DFT results

compound  case  theory  remark  result
aqueous-phase Si–O bond cleavage by H2O, aided by H3PO4, in the SiO_xN_y model cluster SiF3-OSi(NH2)3  with 3 extra explicit water molecules and 1 M etchant, via an associative route  ωB97M-V/SMD//B3LYP-D4  this method missed its lab check  Gibbs energy barrier at 25 °C (largest rise from the reactants or any minimum reached first) 33.7 kJ/mol; log10 of the Eyring rate per bond in s⁻¹ (25 °C, 1 mol/L of etchant) 6.9
breaking of the silicon-hydrogen bond in Si(GeH3)(SiH3)(OH)-H (a molecular model of SiGe) by the F⁻ ion in water  3 extra explicit H2O, [etchant] = 1 M, associative alternative to the lowest pathway found  ωB97M-V/SMD//B3LYP-D4  this method missed its lab check  Gibbs energy barrier at 25 °C (largest rise from the reactants or any minimum reached first) 85.8 kJ/mol
aqueous cleavage of the Si-H bond of Si(OSiH3)2(SiH3)-H (a cluster model of silicon's native oxide) by F⁻  with 3 extra explicit water molecules and 1 M etchant, via an associative route  PBE0-D3(BJ)/SMD//B3LYP-D4  this method missed its lab check  Gibbs energy barrier at 25 °C (largest rise from the reactants or any minimum reached first) 65.1 kJ/mol; log10 of the Eyring rate per bond in s⁻¹ (25 °C, 1 mol/L of etchant) 1.4
the aqueous cleavage of the Si-N bond of Si(OH)3-NH2 (a cluster model of silicon nitride) by water (helped by NH4⁺)  3 further explicit waters, etchant at 1 mol/L, an alternative to the lowest path found, associative path  r2SCAN-D4/SMD//B3LYP-D4  this method missed its lab check; a structure keeps a stray imaginary mode; ωB97M-V's Si-N barriers are far below those from measured etch rates  Gibbs energy barrier at 25 °C (largest rise from the reactants or any minimum reached first) 35.2 kJ/mol
aqueous cleavage of the Si-C bond of SiF-CH2 at a corner of the cage Si4(CH2)6, whose other corners bear H (a cluster model of SiC) by acid hydrolysis with H3O⁺  adduct-free direct pathway, 1 M etchant, 3 added explicit waters  LC-ωPBE-D3(BJ)/SMD//B3LYP-D4  this method missed its lab check; probably too high, as the hydronium must stay beside the bond  Gibbs energy barrier at 25 °C (largest rise from the reactants or any minimum reached first) 188.7 kJ/mol; log10 of the Eyring rate per bond in s⁻¹ (25 °C, 1 mol/L of etchant) -20.3
Si(SiH3)F2-SiH3 + ClO⁻ reaction in water (Si–Si bond oxidation, silicon cluster model)  3 extra explicit H2O, [etchant] = 1 M, multistep oxidation, not the lowest path found  ωB97M-V/SMD//B3LYP-D4  this method missed its lab check  Gibbs energy barrier at 25 °C (largest rise from the reactants or any minimum reached first) 46.1 kJ/mol
aqueous-phase reaction of HF, aided by H3O⁺, with the silicon nitride model compound Si(NH2)3-N(SiH3)2 to break the Si–N bond  reactants plus 3 explicit H2O, preformed etchant complex conc. 1 M, associative mechanism  ωB97M-V/C-PCM//B3LYP-D4  this method missed its lab check; probably overstates the barrier, as another protonated group would leave first; ωB97M-V's Si-N barriers are far below those from measured etch rates  Gibbs energy barrier at 25 °C (largest rise from the reactants or any minimum reached first) 92.7 kJ/mol; log10 of the Eyring rate per bond in s⁻¹ (25 °C, 1 mol/L of preassociated etchant) -3.4
H3O⁺-mediated Sn–O bond hydrolysis in Sn(OH)2F–OSn(OH)3 (SnO2 cluster model) in aqueous solution  with 3 extra water molecules treated explicitly, 1 mol L⁻¹ etchant, via hydrolysis  PBE0-D3(BJ)/SMD//B3LYP-D4  this method missed its lab check; the metal has fewer neighbors than in many solids, so may react far more easily than its film; the metal may hold too few waters; ωB97M-V's barriers on metals are below measured ones; forms with a further bridge, which can be much lower, were left out  Gibbs energy barrier at 25 °C (largest rise from the reactants or any minimum reached first) 39.2 kJ/mol; log10 of the Eyring rate per bond in s⁻¹ (25 °C, 1 mol/L of etchant) 5.9
H3O⁺-mediated In–N bond hydrolysis in In(OH)2(H2O)–NH2 (InN cluster model) in aqueous solution  with 3 extra water molecules treated explicitly, 1 mol L⁻¹ etchant, via hydrolysis  r2SCAN-D4/SMD//B3LYP-D4  this method missed its lab check; the metal has fewer neighbors than in many solids, so may react far more easily than its film; the metal may hold too few waters; ωB97M-V's barriers on metals are below measured ones  Gibbs energy barrier at 25 °C (largest rise from the reactants or any minimum reached first) 48.2 kJ/mol; log10 of the Eyring rate per bond in s⁻¹ (25 °C, 1 mol/L of etchant) 4.3
the aqueous cleavage of the Si-Si bond of Si(OSiH3)(SiH3)2-SiH3 (a cluster model of silicon under its native oxide) by HF2⁻  3 further explicit waters, etchant at 1 mol/L, direct path with no adduct  PBE0-D3(BJ)/SMD//B3LYP-D4  this method missed its lab check; B3LYP-D4 and ωB97M-V disagree, so the saddle may be misplaced; a lower path may exist  Gibbs energy barrier at 25 °C (largest rise from the reactants or any minimum reached first) 103.4 kJ/mol; log10 of the Eyring rate per bond in s⁻¹ (25 °C, 1 mol/L of etchant) -5.3
GeH(GeH3)2-H + HO2⁻ reaction (aqueous Ge–H oxidation, Ge cluster model)  6 extra explicit waters, c(etchant) = 1 mol/L, oxidation in one step  LC-ωPBE-D3(BJ)/SMD//B3LYP-D4  this method missed its lab check; ωB97M-V's barriers for Ge and SiGe are far above those from measured etch rates  Gibbs energy barrier at 25 °C (largest rise from the reactants or any minimum reached first) 155.3 kJ/mol; log10 of the Eyring rate per bond in s⁻¹ (25 °C, 1 mol/L of etchant) -14.4
Si–O bond cleavage in the silicon oxynitride cluster model Si(NH2)(OH)2-OSiH3 by HF in aqueous solution  with 3 extra explicit water molecules and 1 M etchant, via an associative route  DLPNO-CCSD(T)/CBS//B3LYP-D4 plus ωB97M-V/SMD solvation  this method missed its lab check; probably overstates the barrier, as another protonated group would leave first  Gibbs energy barrier at 25 °C (largest rise from the reactants or any minimum reached first) 89.5 kJ/mol; log10 of the Eyring rate per bond in s⁻¹ (25 °C, 1 mol/L of etchant) -2.9
F⁻ attack on a Si(GeH3)F2-GeH3 cluster representing SiGe with Si–Ge bond rupture in aqueous medium  with 3 extra explicit water molecules and 1 M etchant, via an associative route  LC-ωPBE-D3(BJ)/SMD//B3LYP-D4  this method missed its lab check; ωB97M-V's barriers for Ge and SiGe are far above those from measured etch rates  Gibbs energy barrier at 25 °C (largest rise from the reactants or any minimum reached first) 65.2 kJ/mol; log10 of the Eyring rate per bond in s⁻¹ (25 °C, 1 mol/L of etchant) 1.4
hydrolytic Si–O bond scission of Si(OCH2CH3)3-OCH2CH3 by H3O⁺ in aqueous acid  3 extra explicit H2O, [etchant] = 1 M, associative alternative to the lowest pathway found  r2SCAN-D4/SMD//B3LYP-D4  this method missed its lab check; probably too high, as the hydronium must stay beside the bond  Gibbs energy barrier at 25 °C (largest rise from the reactants or any minimum reached first) 81.1 kJ/mol
the aqueous cleavage of the Sn-O bond of Sn(OH)3-OSn(OH)3 (a cluster model of SnO2) by HO2⁻ (keeping its O-O bond)  3 further explicit waters, etchant at 1 mol/L, a path on which the metal first binds the new group  PBE0-D3(BJ)/SMD//B3LYP-D4  this method missed its lab check; the metal has fewer neighbors than in many solids, so may react far more easily than its film; the metal may hold too few waters; ωB97M-V's barriers on metals are below measured ones; forms with a further bridge, which can be much lower, were left out  Gibbs energy barrier at 25 °C (largest rise from the reactants or any minimum reached first) 36.3 kJ/mol; log10 of the Eyring rate per bond in s⁻¹ (25 °C, 1 mol/L of etchant) 6.4
Si–Sn bond oxidation by peracetic acid in water (SiH2(OH)–SnH3 cluster model of SiGeSn)  multistep oxidation in 1 M etchant with 3 extra explicit solvent waters  PBE0-D3(BJ)/SMD//B3LYP-D4  this method missed its lab check  Gibbs energy barrier at 25 °C (largest rise from the reactants or any minimum reached first) 63.5 kJ/mol; log10 of the Eyring rate per bond in s⁻¹ (25 °C, 1 mol/L of etchant) 1.7
Si–Si bond cleavage by water in the Si cluster model Si(SiH3)F2-SiH3 in the aqueous phase  in neat water with 3 additional explicit waters, associative route  ωB97M-V/SMD//B3LYP-D4  this method missed its lab check  Gibbs energy barrier at 25 °C (largest rise from the reactants or any minimum reached first) 79.3 kJ/mol; log10 of the Eyring rate per bond in s⁻¹ (25 °C, in pure water) -1.1
the aqueous cleavage of the Si-N bond of Si(OH)2F-NHSiH3 (a cluster model of silicon nitride) by F⁻  3 further explicit waters, etchant at 1 mol/L, associative path  DLPNO-CCSD(T)/CBS//B3LYP-D4 plus ωB97M-V/SMD solvation  this method missed its lab check; ωB97M-V's Si-N barriers are far below those from measured etch rates  Gibbs energy barrier at 25 °C (largest rise from the reactants or any minimum reached first) 62.0 kJ/mol; log10 of the Eyring rate per bond in s⁻¹ (25 °C, 1 mol/L of etchant) 1.9
the aqueous cleavage of the Si-O bond of Si(OSiH3)(OH)2-OSiH3 (a cluster model of SiO2) by HF with H3PO4  3 further explicit waters, etchant at 1 mol/L, its parts already together, associative path  ωB97M-V/C-PCM//B3LYP-D4  this method missed its lab check  Gibbs energy barrier at 25 °C (largest rise from the reactants or any minimum reached first) 67.4 kJ/mol; log10 of the Eyring rate per bond in s⁻¹ (25 °C, 1 mol/L of preassociated etchant) 1.0
Si–Si bond-breaking reaction between HF and the silicon model molecule SiH3-SiH3 in H2O solution  with 3 extra explicit water molecules and 1 M etchant, via an associative route  ωB97M-V/C-PCM//B3LYP-D4  this method missed its lab check  Gibbs energy barrier at 25 °C (largest rise from the reactants or any minimum reached first) 120.0 kJ/mol; log10 of the Eyring rate per bond in s⁻¹ (25 °C, 1 mol/L of etchant) -8.2
aqueous-phase F⁻ attack that cleaves the Si–N bond of the SiN_x model cluster Si(NHSiH3)(NH2)2-NHSiH3  with 3 extra explicit water molecules and 1 M etchant, via an associative route  LC-ωPBE-D3(BJ)/SMD//B3LYP-D4  this method missed its lab check; ωB97M-V's Si-N barriers are far below those from measured etch rates  Gibbs energy barrier at 25 °C (largest rise from the reactants or any minimum reached first) 88.0 kJ/mol; log10 of the Eyring rate per bond in s⁻¹ (25 °C, 1 mol/L of etchant) -2.6
aqueous oxidation of the Si-H bond of Si-H on the dimer of a nine-atom cage cut from Si(100) and capped with H (a cluster model of silicon) by H2O2  microsolvated by 3 additional waters, etchant at 1 mol L⁻¹, alternative to the lowest-energy path found, oxidation in a single step  PBE0-D3(BJ)/SMD//B3LYP-D4  this method missed its lab check  Gibbs energy barrier at 25 °C (largest rise from the reactants or any minimum reached first) 137.0 kJ/mol
Si–H bond scission by OH⁻(aq) in the SiGe model cluster Si(GeH3)(SiH3)2–H  with 3 extra explicit water molecules and 1 M etchant, via an associative route  PBE0-D3(BJ)/SMD//B3LYP-D4  this method missed its lab check  Gibbs energy barrier at 25 °C (largest rise from the reactants or any minimum reached first) 79.7 kJ/mol; log10 of the Eyring rate per bond in s⁻¹ (25 °C, 1 mol/L of etchant) -1.2
breaking of the silicon-silicon bond in SiH(SiH3)(OH)-SiH3 (a molecular model of silicon) by the OH⁻ ion in water  with 3 extra explicit water molecules and 1 M etchant, via an associative route  ωB97M-V/C-PCM//B3LYP-D4  this method missed its lab check  Gibbs energy barrier at 25 °C (largest rise from the reactants or any minimum reached first) 49.7 kJ/mol; log10 of the Eyring rate per bond in s⁻¹ (25 °C, 1 mol/L of etchant) 4.1
breaking of the Ge-H bond by aqueous HF2⁻ in germanium modeled as the cluster GeH(GeH3)2-H  adduct-free direct pathway, 1 M etchant, 3 added explicit waters  ωB97M-V/C-PCM//B3LYP-D4  this method missed its lab check; ωB97M-V's barriers for Ge and SiGe are far above those from measured etch rates  Gibbs energy barrier at 25 °C (largest rise from the reactants or any minimum reached first) 140.2 kJ/mol; log10 of the Eyring rate per bond in s⁻¹ (25 °C, 1 mol/L of etchant) -11.8
Si–N bond cleavage in the silicon oxynitride cluster model Si(OSiH3)3-NHSiH3 by HF in aqueous solution  with 3 extra explicit water molecules and 1 M etchant, via an associative route  r2SCAN-D4/SMD//B3LYP-D4  this method missed its lab check; ωB97M-V's Si-N barriers are far below those from measured etch rates  Gibbs energy barrier at 25 °C (largest rise from the reactants or any minimum reached first) 51.5 kJ/mol; log10 of the Eyring rate per bond in s⁻¹ (25 °C, 1 mol/L of etchant) 3.8
cleavage of the Si–O bond by HF in water for the Si(OH)3-OSiH3 cluster model of SiO2  no further explicit waters, etchant at 1 mol/L, an alternative to the lowest path found, associative path  DLPNO-CCSD(T)/CBS//B3LYP-D4 plus ωB97M-V/SMD solvation  this method missed its lab check  Gibbs energy barrier at 25 °C (largest rise from the reactants or any minimum reached first) 107.4 kJ/mol
aqueous cleavage of the Si-Ge bond of Si(OSiH3)(GeH3)2-GeH3 (a cluster model of SiGe under its native oxide) by F⁻  with 3 extra explicit water molecules and 1 M etchant, via an associative route  PBE0-D3(BJ)/SMD//B3LYP-D4  this method missed its lab check; ωB97M-V's barriers for Ge and SiGe are far above those from measured etch rates  Gibbs energy barrier at 25 °C (largest rise from the reactants or any minimum reached first) 73.9 kJ/mol; log10 of the Eyring rate per bond in s⁻¹ (25 °C, 1 mol/L of etchant) -0.2
aqueous Si–C hydrolysis by H2O in SiC or SiCO modeled as a Si(OH)2F-CH2SiH3 cluster  in neat water with 3 additional explicit waters, associative route  r2SCAN-D4/SMD//B3LYP-D4  this method missed its lab check  Gibbs energy barrier at 25 °C (largest rise from the reactants or any minimum reached first) 152.6 kJ/mol; log10 of the Eyring rate per bond in s⁻¹ (25 °C, in pure water) -13.9
oxidation of the Ge–Si bond in SiGe (modeled as a GeH2(SiH3)-SiH3 cluster) by H2O2 together with F⁻ in aqueous solution  3 further explicit waters, etchant at 1 mol/L, its parts already together, an alternative to the lowest path found, multistep oxidation  ωB97M-V/SMD//B3LYP-D4  this method missed its lab check; ωB97M-V's barriers for Ge and SiGe are far above those from measured etch rates  Gibbs energy barrier at 25 °C (largest rise from the reactants or any minimum reached first) 101.8 kJ/mol
the aqueous cleavage of the B-N bond of B(OH)2-NHBH2 (a cluster model of boron nitride) by H3PO4  3 further explicit waters, etchant at 1 mol/L, associative path  r2SCAN-D4/SMD//B3LYP-D4  this method missed its lab check  Gibbs energy barrier at 25 °C (largest rise from the reactants or any minimum reached first) 74.2 kJ/mol; log10 of the Eyring rate per bond in s⁻¹ (25 °C, 1 mol/L of etchant) -0.2
aqueous cleavage of the Si-H bond of Si(OSiH3)3-H (a cluster model of silicon's native oxide) by HF with acetic acid  reactants plus 3 explicit H2O, preformed etchant complex conc. 1 M, associative mechanism  LC-ωPBE-D3(BJ)/SMD//B3LYP-D4  this method missed its lab check  Gibbs energy barrier at 25 °C (largest rise from the reactants or any minimum reached first) 82.7 kJ/mol; log10 of the Eyring rate per bond in s⁻¹ (25 °C, 1 mol/L of preassociated etchant) -1.7